DFT results

| Formula | Space group | Theory | Result |
|---|---|---|---|
| rhombohedral Zn₃InAlTe₆ | R3 | HSE06 | conduction-band effective mass 0.20 m_e |
| trigonal La₂InGaC₂O₂ | P3m1 | HSE06 | calculated E_gap 2.30 eV |